compound; space group; functional; result
AlCaLiSi2; I-4m2, no. 119; DFT-r2SCAN; "V_zz at the Si nucleus -3.53 ×10²¹ V/m²; EFG asymmetry (Si) 0.44"
Ir4MgCa; F-43m, no. 216; DFT-r2SCAN; "saturation magnetic polarisation J_s 0.10 T; P(E_F) -3 %"